CaTi2Nb4N10 (Cm), interstitial He | r2SCAN (remark: in a cell of 34 atoms) | binding energy of one added He atom: -0.47 eV | volume that one added He atom takes up: 1.0 Å³
LaRhPdP (Cmcm), interstitial He | r2SCAN | binding energy of one added He atom: -1.54 eV | volume that one added He atom takes up: 5.5 Å³ | change of the cell's net moment with one He atom added: 0.00 μB